Crystal	Symmetry	System	Functional	Remark	net magnetic moment μ [μ_B/atom]
FePdNi4	C2/m	(100) surface, 11.3 Å film	HSE06	-	1.17
monoclinic Hf2VS4Se2	C2/m, monoclinic	freestanding sheet, 1-layer	HSEsol	-	0.11
MoNi4	C2/m	-	PBEsol	-	0.33
monoclinic YMn3Al2Ga2O12	C2/m, monoclinic	-	r2SCAN+rVV10	not the ground state	0.60